| compound | system | theory | remark | energy relative to AbbA BccB stacking [meV per unit cell] | interlayer spacing between the facing atomic planes [Å] |
|---|---|---|---|---|---|
| bilayer of GaSe-type Ga2SeTe (Se-Ga-Ga-Te from the bottom) on GaSe-type Ga2SeTe (Te-Ga-Ga-Se from the bottom) in AbbA AbbA stacking | stacking listed bottom to top, anions in uppercase | rev-vdW-DF2 | not checked against measurements; sensitive to the choice of valence shells | 81.43 | 3.890 |
| a bilayer of GaSe-type GaInS2 (S-Ga-In-S from the bottom) on GaSe-type GaInS2 (S-In-Ga-S from the bottom) in AbbA AbbA stacking | sites lettered from the bottom, anions in capitals | optB86b-vdW | not checked against measurements | 79.08 | 3.734 |